1. Ba3RhC3N3 in P63/m, under uniaxial strain of +1.6% in the [11-20] direction: HSEsol computed electronic band gap 1.0 eV
2. AgF2H in R-3m: DFT (r2SCAN) computed electronic band gap 1.9 eV
3. zinc sulphide in P3m1, ε_biax = -2% in the (10-10) plane: hybrid DFT (HSE06) computed electronic band gap 3.5 eV [experimental value: unstrained ZnS (phase not stated): band gap 3.68 eV (300 K)]
4. La2TaNbO8 in C2, +1.6% biaxial strain in the (100) plane: hybrid DFT (HSE06) computed electronic band gap 5.6 eV
5. bismuth oxytelluride in I4/mmm, +1% axial strain along [110] at fixed cross-section: MN12-SX computed electronic band gap 0.5 eV
6. C10H10Br2N2Pd in C2/m, -3% biaxial strain in the (100) plane: sX-LDA computed electronic band gap 3.2 eV
7. Al2Te2S3 in C2/m: HSE06+D3 computed electronic band gap 1.3 eV
8. Ti3VMoC5 in Cm: hybrid DFT (HSE06) computed electronic band gap 0.0 eV
9. ScCr2B6 in P6/mmm: hybrid DFT (HSE06) computed electronic band gap 0.0 eV
10. Au6InSb in I4/mmm: HISS computed electronic band gap 0.0 eV
11. C6Cl4S4 in P21/c: DD-r2SCANH computed electronic band gap 3.2 eV
12. B6NP5 in Pmm2, +3% biaxial strain in the (001) plane, other dimensions held: hybrid DFT (HSE06) computed electronic band gap 1.7 eV
13. Ag2Cu4Al in Imm2: DFT (LDA) computed electronic band gap 0.0 eV
14. CsAgBr2I in I4/mmm: DFT (r2SCAN) computed electronic band gap 0.0 eV
15. Co6SiGe3 in Cm, under uniaxial strain of -3.6% in the [001] direction: DFT (r2SCAN) computed electronic band gap 0.0 eV
16. CuAsO4 in C2/m: r2SCAN+D3(BJ) computed electronic band gap 0.7 eV
17. In4PSb3 in R3m, under uniaxial strain of -1.5% in the [0001] direction: DFT (r2SCAN) computed electronic band gap 0.0 eV
18. germanium carbide in P3m1: DSH computed electronic band gap 2.9 eV
19. TiNb15 in Pm-3m, ε_biax = +2.4% in the (110) plane: vdW-DF-cx computed electronic band gap 0.0 eV
20. Sn2Cu5S7 in C2, ε_biax = -1.2% in the (100) plane: WC computed electronic band gap 0.0 eV [experimental value: Sn2Cu5S7 (C2): optical gap 1.45 eV (film, direct, p-type, 5.3e20 cm-3 holes, Tauc plot)]
21. Cu8AgAu in P2/m: hybrid DFT (HSE06) computed electronic band gap 0.0 eV
22. Sc2NbSbO8 in Cmmm, using the Sc2BiSbO8 cell parameters: r2SCAN+rVV10 computed electronic band gap 1.7 eV
23. xenon in Fm-3m: DFT (LDA) computed electronic band gap 5.8 eV [experimental value: Xe (solid): band gap 9.3 eV (solid, at zero pressure)]
24. C2H9N4Te4P in Cc: DSH computed electronic band gap 2.5 eV